{"compound": "Si-doped o-HfO₂ (Pca2₁) at 6.25% of the cation sites, with the dopants layered in successive adjacent cation planes perpendicular to b", "system": "stress-free, Hf30Si2O64 cell", "method": "r2SCAN+rVV10", "effective number of nearest neighbors of Si": 4.7, "average bond length of Si [Å]": 1.758, "effective number of nearest neighbors of Hf": 6.5, "average bond length of Hf [Å]": 2.118, "effective number of nearest neighbors of O": 3.1, "average bond length of O [Å]": 2.071}
{"compound": "tetragonal ZrO₂:Si (P42/nmc, Si at 6.25% of cations)", "system": "clamped to the polar phase's (001) plane at -1% biaxial strain, in its own lowest orientation, one quasi-random Zr30Si2O64 cell", "method": "r2SCAN+rVV10", "remark": "the tetragonal cell is distorted, and is tetragonal only on average", "effective number of nearest neighbors of Si": 4.0, "average bond length of Si [Å]": 1.669, "effective number of nearest neighbors of Zr": 6.4, "average bond length of Zr [Å]": 2.132, "effective number of nearest neighbors of O": 3.0, "average bond length of O [Å]": 2.074}